Relaxed structures from a DFT study of an O vacancy near the interface of SiO2 on the polar faces of 4H-SiC (model 3)

They can include metastable forms and reference structures, such as a clean host or a free molecule. Learned potentials proposed many of the starting structures, and made any amorphous part.

A periodic cell (C182H16O123Si238), relaxed in HSE06:
559
Lattice="10.6704 11.089 0 -11.524 11.089 0 -0.2774 0.1456 26.3739" pbc="T T T"
C 4.112 4.495 0.614
C 3.269 7.485 0.595
C 3.686 15.583 0.611
C 2.842 18.573 0.59
C -0.972 3.014 0.741
C -5.595 9.646 0.686
C 5.503 9.646 0.689
C -3.497 11.878 0.68
C 7.601 11.878 0.681
C -6.501 12.616 0.711
C 4.598 12.616 0.711
C -1.4 14.103 0.74
C -4.397 14.854 0.686
C 6.703 14.856 0.682
C 0.033 0.054 0.758
C 1.951 2.183 0.758
C 1.149 5.221 0.756
C -1.806 5.97 0.797
C -4.791 6.71 0.769
C 6.306 6.711 0.771
C 0.33 8.174 0.8
C -2.589 8.979 0.82
C 8.507 8.98 0.826
C -8.691 10.413 0.84
C 2.407 10.414 0.841
C -0.393 11.144 0.757
C 1.525 13.273 0.758
C 0.721 16.311 0.755
C -2.234 17.058 0.802
C -0.098 19.263 0.802
Si -7.816 13.841 1.248
Si 3.282 13.841 1.247
Si 0.722 3.498 1.349
Si -2.254 4.245 1.328
Si 2.86 5.742 1.274
Si -6.092 7.941 1.307
Si 5.005 7.942 1.31
Si -6.916 10.886 1.29
Si 4.182 10.886 1.292
Si -1.757 12.355 1.284
Si 9.34 12.354 1.286
Si -4.793 13.117 1.318
Si 6.306 13.118 1.317
Si 0.294 14.588 1.348
Si -2.682 15.333 1.329
Si -5.683 16.071 1.311
Si 5.415 16.071 1.308
Si 2.433 16.83 1.271
Si -0.11 6.458 1.376
Si -3.074 7.205 1.355
Si 2.025 8.661 1.381
Si -0.873 9.447 1.414
Si -3.926 10.183 1.372
Si 7.171 10.183 1.376
Si -0.538 17.546 1.378
Si -3.501 18.295 1.359
Si 1.598 19.748 1.379
Si -1.3 20.536 1.417
Si -9.904 11.634 1.63
Si 1.194 11.635 1.63
C 0.744 3.5 3.238
C -2.246 4.238 3.221
C 2.882 5.732 3.184
C -3.085 7.217 3.236
C -6.093 7.942 3.202
C 5.006 7.943 3.205
C -3.935 10.163 3.243
C 7.163 10.164 3.247
C -6.933 10.889 3.203
C 4.166 10.89 3.205
C -1.798 12.367 3.205
C 9.3 12.366 3.208
C -4.8 13.112 3.205
C 6.298 13.112 3.205
C -7.806 13.851 3.172
C 3.293 13.851 3.172
C 0.317 14.589 3.237
C -2.674 15.328 3.222
C -5.67 16.07 3.2
C 5.428 16.07 3.198
C 2.455 16.821 3.182
C -3.512 18.307 3.241
C -0.101 6.461 3.257
C 2.038 8.668 3.266
C -0.923 9.428 3.289
C -0.528 17.55 3.259
C 1.61 19.756 3.265
C -1.35 20.517 3.292
C -9.913 11.633 3.419
C 1.185 11.634 3.419
Si 2.455 4.004 3.833
Si -3.525 5.476 3.84
Si 4.58 6.218 3.836
Si -4.378 8.434 3.849
Si -5.227 11.388 3.849
Si -3.088 13.6 3.84
Si 8.01 13.6 3.841
Si -6.091 14.346 3.823
Si 5.007 14.346 3.824
Si 2.029 15.092 3.832
Si -3.952 16.566 3.842
Si 4.153 17.306 3.833
Si 0.308 1.795 3.913
Si -0.536 4.738 3.864
Si 1.608 6.946 3.874
Si -1.375 7.698 3.882
Si 6.719 8.435 3.855
Si -7.358 9.17 3.864
Si 3.74 9.171 3.866
Si 0.765 9.888 3.949
Si -2.221 10.654 3.875
Si 8.877 10.654 3.879
Si 5.872 11.389 3.852
Si -8.183 12.139 3.891
Si 2.915 12.139 3.891
Si -0.119 12.884 3.911
Si -0.963 15.827 3.865
Si 1.181 18.035 3.874
Si -1.801 18.788 3.886
Si 0.338 20.976 3.951
C 2.461 4.004 5.735
C -3.52 5.477 5.734
C 4.587 6.22 5.731
C -4.378 8.43 5.741
C 6.721 8.432 5.747
C -5.225 11.385 5.741
C 5.874 11.386 5.745
C -3.088 13.603 5.736
C 8.01 13.602 5.739
C -6.083 14.348 5.721
C 5.016 14.346 5.722
C 2.036 15.091 5.734
C -3.947 16.567 5.736
C 4.159 17.307 5.728
C 0.319 1.79 5.791
C -0.526 4.742 5.756
C 1.612 6.954 5.764
C -1.378 7.698 5.769
C -7.359 9.176 5.757
C 3.74 9.177 5.759
C 0.761 9.903 5.82
C -2.23 10.65 5.764
C 8.868 10.65 5.77
C -8.196 12.137 5.775
C 2.903 12.136 5.775
C -0.107 12.879 5.788
C -0.952 15.831 5.756
C 1.184 18.043 5.765
C -1.804 18.788 5.774
C 0.334 20.992 5.823
Si -4.801 13.113 6.348
Si -5.659 16.075 6.349
Si 5.439 16.075 6.348
Si 0.757 3.517 6.387
Si -2.233 4.245 6.357
Si 2.888 5.724 6.375
Si -0.095 6.468 6.387
Si -3.09 7.203 6.364
Si -6.083 7.938 6.369
Si 5.014 7.94 6.373
Si 2.043 8.672 6.41
Si -0.954 9.418 6.41
Si -3.942 10.151 6.368
Si 7.157 10.153 6.377
Si -6.926 10.896 6.384
Si 4.173 10.896 6.386
Si -9.914 11.645 6.409
Si 1.185 11.644 6.406
Si -1.812 12.376 6.382
Si 9.286 12.376 6.388
Si 6.299 13.112 6.354
Si -7.783 13.865 6.37
Si 3.316 13.865 6.37
Si 0.332 14.605 6.385
Si -2.66 15.335 6.356
Si 2.461 16.812 6.374
Si -0.522 17.556 6.389
Si -3.516 18.292 6.369
Si 1.615 19.761 6.412
Si -1.38 20.508 6.418
C -2.223 4.25 8.237
C -3.082 7.206 8.245
C -4.802 13.11 8.229
C 6.299 13.108 8.238
C -2.65 15.34 8.236
C -5.66 16.077 8.234
C 5.438 16.076 8.232
C 0.763 3.517 8.275
C 2.887 5.729 8.263
C -0.087 6.48 8.274
C -6.085 7.936 8.255
C 5.013 7.938 8.261
C -9.059 8.678 8.299
C 2.04 8.679 8.296
C -0.951 9.425 8.297
C -3.939 10.143 8.254
C 7.161 10.147 8.265
C -6.934 10.894 8.264
C 4.166 10.894 8.268
C -9.918 11.647 8.303
C 1.182 11.646 8.298
C -1.806 12.372 8.255
C 9.293 12.372 8.263
C -7.789 13.864 8.25
C 3.311 13.863 8.251
C 0.338 14.605 8.272
C 2.458 16.815 8.262
C -0.514 17.567 8.277
C -3.508 18.295 8.25
C -1.377 20.514 8.308
Si -3.939 3.755 8.832
Si -4.366 14.844 8.83
Si -0.106 0.064 8.941
Si 2.043 2.286 8.922
Si -0.948 3.004 8.877
Si 4.154 4.492 8.886
Si 1.185 5.244 8.907
Si -1.796 5.983 8.871
Si -4.786 6.715 8.861
Si 6.311 6.715 8.865
Si 3.31 7.442 8.921
Si 0.334 8.204 8.937
Si -2.652 8.918 8.914
Si -5.651 9.66 8.88
Si 5.45 9.661 8.887
Si -8.638 10.406 8.919
Si 2.462 10.404 8.919
Si -0.532 11.151 8.926
Si -3.513 11.873 8.857
Si 7.592 11.876 8.876
Si -6.519 12.628 8.869
Si 4.582 12.628 8.874
Si 1.618 13.374 8.918
Si -1.374 14.095 8.87
Si 3.728 15.58 8.884
Si 0.757 16.331 8.909
Si -2.222 17.071 8.877
Si 2.883 18.529 8.917
Si -0.095 19.288 8.944
Si -3.078 20.007 8.922
C -3.934 3.758 10.692
C -4.776 6.719 10.736
C -3.518 11.861 10.726
C -6.528 12.626 10.75
C -1.372 14.085 10.747
C -4.359 14.846 10.69
C -5.203 17.808 10.74
C -0.946 2.997 10.756
C 4.147 4.492 10.777
C 1.181 5.251 10.8
C -1.776 5.989 10.751
C 3.304 7.439 10.83
C 0.343 8.224 10.85
C -2.638 8.909 10.824
C -5.653 9.653 10.764
C 5.451 9.656 10.771
C -8.642 10.413 10.813
C 2.461 10.409 10.815
C -0.537 11.162 10.834
C 7.596 11.868 10.755
C 4.574 12.627 10.757
C -9.477 13.384 10.829
C 1.624 13.382 10.824
C 3.721 15.581 10.775
C 0.752 16.335 10.806
C -2.203 17.076 10.759
C 2.876 18.523 10.822
C -3.066 19.996 10.832
C -0.112 0.074 10.857
C -0.088 19.303 10.861
Si -2.217 4.253 11.295
Si -5.221 4.991 11.295
Si -4.8 13.113 11.271
Si 6.303 13.116 11.284
Si -2.641 15.34 11.299
Si -5.647 16.078 11.294
Si 0.739 3.525 11.405
Si -0.081 6.494 11.433
Si -3.07 7.163 11.422
Si -6.071 7.921 11.38
Si 5.029 7.924 11.385
Si -3.94 10.142 11.376
Si 7.164 10.145 11.39
Si -6.924 10.896 11.387
Si 4.178 10.896 11.393
Si 1.183 11.654 11.434
Si -1.855 12.387 11.419
Si 0.315 14.609 11.404
Si -3.498 18.25 11.43
Si -1.409 1.31 11.47
Si 2.875 5.709 11.469
Si -9.042 8.698 11.479
Si 2.053 8.699 11.495
Si -0.945 9.447 11.502
Si -9.917 11.661 11.452
Si -7.759 13.871 11.466
Si 3.339 13.872 11.466
Si 2.448 16.794 11.467
Si -0.511 17.571 11.456
Si -1.375 20.53 11.511
C -2.192 4.267 13.112
C -5.239 4.998 13.108
C -4.805 13.092 13.079
C 6.299 13.096 13.093
C -2.612 15.352 13.119
C -5.664 16.083 13.106
C -3.953 10.116 13.248
C 0.709 3.554 13.271
C -0.059 6.521 13.329
C -3.065 7.117 13.345
C -6.065 7.886 13.252
C 5.037 7.892 13.257
C 7.155 10.123 13.264
C -6.9 10.889 13.271
C 4.199 10.89 13.276
C -9.907 11.686 13.334
C 1.184 11.688 13.315
C -1.911 12.401 13.344
C 0.286 14.617 13.283
C 2.872 5.692 13.428
C -9.006 8.721 13.404
C 2.085 8.724 13.444
C 9.214 12.422 13.446
C -7.723 13.876 13.443
C 3.376 13.878 13.446
C 2.44 16.771 13.424
C -0.486 17.584 13.373
C -3.494 18.201 13.354
C -0.939 9.477 13.456
C -1.37 20.555 13.463
Si -0.584 4.81 13.833
Si -4.352 8.358 13.824
Si 6.749 8.361 13.834
Si -5.193 11.429 13.76
Si 5.908 11.432 13.771
Si -0.185 12.895 13.831
Si -3.24 13.753 13.842
Si -2.813 2.679 13.866
Si -3.557 5.281 13.86
Si 4.642 6.149 13.851
Si -8.156 12.115 13.922
Si 2.939 12.119 13.914
Si -5.871 14.398 13.871
Si 5.229 14.405 13.878
Si -1.008 15.858 13.878
Si -3.985 16.359 13.863
Si 4.207 17.234 13.851
Si 0.291 1.845 13.964
Si 2.393 3.932 14.015
Si 1.636 6.991 14.033
Si -1.377 7.701 13.987
Si -7.235 9.166 13.951
Si 3.863 9.166 13.962
Si -10.286 9.981 14.028
Si -2.316 10.671 13.981
Si 8.788 10.67 14.015
Si 1.966 15.01 14.029
Si 1.227 18.091 14.021
Si -1.807 18.778 14.001
Si 0.806 10.004 14.058
C -3.931 3.758 15.091
C -4.358 14.826 15.083
O -0.908 5.009 15.441
O -4.383 8.248 15.448
O -5.064 11.652 15.375
O 6.042 11.65 15.386
O -0.334 12.971 15.442
O 4.882 5.945 15.458
H -1.385 7.683 15.467
O 6.72 8.264 15.458
O -8.121 11.911 15.545
O 2.992 11.928 15.536
O -1.316 15.929 15.508
O 4.419 17.023 15.463
H -1.824 18.752 15.483
O 2.016 3.614 15.625
O -6.862 9.137 15.583
O 4.237 9.133 15.592
O -2.634 10.678 15.615
O 1.66 7.096 15.687
O -10.093 10.163 15.671
O 0.997 10.258 15.702
O 8.474 10.674 15.651
O 1.628 14.733 15.661
O 1.346 18.295 15.657
Si 0.842 2.528 16.149
H -3.933 3.76 16.176
H -4.355 14.821 16.168
Si -3.979 11.098 16.435
Si -5.536 8.736 16.471
Si 5.562 8.74 16.482
Si 7.117 11.098 16.456
Si -9.196 11.225 16.541
Si 0.591 13.75 16.505
Si 1.958 11.261 16.584
Si -0.614 4.806 17.012
O -0.287 3.224 17.109
Si 4.741 6.042 17.054
O -10.115 12.437 17.098
Si -1.009 15.984 17.093
Si 4.276 17.134 17.058
Si 1.827 6.615 17.227
Si 1.429 17.869 17.215
O -4.789 9.943 17.254
O 6.302 9.947 17.272
O 1.277 12.548 17.322
O 0.692 5.552 17.547
O 3.214 5.86 17.463
O -5.87 7.523 17.484
O 5.242 7.523 17.494
O -3.602 12.276 17.453
O 7.486 12.282 17.471
O -0.413 14.536 17.499
O 0.156 16.983 17.486
O 2.742 16.991 17.483
O 2.691 10.52 17.802
O -8.459 10.602 17.817
O -5.987 15.944 17.785
O 5.05 15.934 17.789
O -1.747 5.458 17.973
O -2.196 16.582 18.024
O 1.744 7.733 18.393
O 1.384 18.965 18.404
Si -3.911 12.739 18.947
Si 7.168 12.752 18.96
O -4.479 14.248 18.996
O 6.583 14.256 18.999
Si -5.785 15.178 19.19
Si 5.263 15.169 19.193
Si -1.498 6.204 19.414
O -0.618 7.581 19.429
Si -8.545 10.55 19.428
Si 2.557 10.498 19.413
Si -1.904 17.361 19.444
O -1.017 18.735 19.429
O 4.013 14.226 19.607
O -7.047 14.258 19.619
Si 0.882 8.153 19.706
O -4.986 11.756 19.668
O 6.101 11.759 19.679
Si 0.479 19.308 19.718
O 1.144 9.763 19.8
O -2.52 12.671 19.773
O 8.555 12.703 19.793
O -2.964 6.615 19.936
O -7.279 9.635 19.894
O 3.816 9.588 19.895
O -9.951 9.828 19.857
O -3.355 17.781 19.994
O -8.484 12.045 20.063
O 2.608 11.988 20.068
O -0.739 5.105 20.345
O -5.162 5.196 20.334
O -5.522 16.288 20.331
O -1.126 16.269 20.368
O 5.858 7.846 20.51
O -5.235 7.853 20.481
Si 3.394 13.241 20.747
Si -4.349 6.529 20.752
Si -7.675 13.274 20.753
Si -4.752 17.633 20.778
Si -6.329 8.931 21.004
Si 4.759 8.918 21.024
O 1.34 7.592 21.168
O 0.936 18.698 21.159
Si -5.242 11.678 21.275
Si 5.838 11.674 21.286
Si -2.468 12.758 21.379
Si 8.611 12.751 21.4
O -6.497 12.616 21.648
O -5.512 10.146 21.716
O 5.565 10.144 21.727
O 4.581 12.611 21.652
O 2.486 14.127 21.742
Si -0.755 4.458 21.824
O -8.584 14.146 21.756
O -2.095 14.253 21.811
Si -1.172 15.569 21.821
O -1.678 3.143 21.869
O -7.289 8.132 22.017
O 3.789 8.132 22.038
O -1.404 11.73 22.011
O 9.677 11.708 22.005
O -3.922 12.313 21.963
O 7.157 12.303 21.98
O 2.791 5.697 22.104
O 2.37 16.781 22.091
O -3.978 6.375 22.324
Si 2.454 7.271 22.3
Si 2.047 18.359 22.288
O 0.697 4.133 22.422
O 0.271 15.229 22.432
O -4.407 17.465 22.354
Si 2.295 4.25 22.625
Si 1.871 15.335 22.616
O -1.462 5.529 22.782
O -1.891 16.61 22.802
O -2.338 9.629 23.279
O 8.766 9.611 23.284
Si -2.855 5.987 23.409
Si -3.28 17.07 23.43
Si 9.5 11.044 23.459
Si -1.597 11.057 23.459
O 2.019 7.597 23.864
O 1.606 18.683 23.851
O -11.225 11.045 24.126
O -0.129 11.044 24.129
O 2.696 4.185 24.209
O 2.28 15.269 24.198
O -2.441 7.267 24.282
O -2.869 18.348 24.308
Si -3.03 8.732 24.433
Si -3.457 19.816 24.442
O -3.368 4.922 24.482
O -4.634 8.627 24.541
O 6.461 8.631 24.542
O -2.508 11.91 24.473
O 8.587 11.895 24.472
O -3.791 16.002 24.498
O -6.264 15.199 24.628
O 4.838 15.192 24.626
O -7.126 9.097 24.693
O 3.969 9.1 24.697
O -5.145 11.104 24.684
O 5.946 11.109 24.688
O -4.386 13.517 24.677
O 6.729 13.521 24.677
O 4.068 6.394 24.77
O 3.648 17.479 24.768
Si 3.902 4.813 25.118
Si -7.923 7.722 25.052
Si 3.169 7.725 25.057
Si 3.481 15.898 25.113
Si -5.71 9.672 25.207
Si 5.385 9.675 25.209
Si -3.939 12.08 25.203
Si 7.159 12.079 25.203
Si -4.782 14.961 25.208
Si 6.323 14.964 25.202
Si -10.705 11.488 25.579
Si 0.394 11.489 25.58
O 1.361 1.968 25.733
O 0.936 13.058 25.732
O -2.54 9.402 25.81
O 8.553 9.404 25.816
O -9.358 10.556 25.806
O 1.741 10.557 25.807
H -1.214 3.182 26.017
H 0.818 5.359 26.032
H -5.049 6.857 26.049
H -6.771 12.745 25.987
H 4.327 12.744 25.987
H -1.642 14.273 26.017
H 0.387 16.449 26.031
H -2.054 6.134 26.082
H 6.049 6.858 26.051
H 0.051 8.331 26.078
H -2.481 17.225 26.087
H -0.379 19.42 26.079
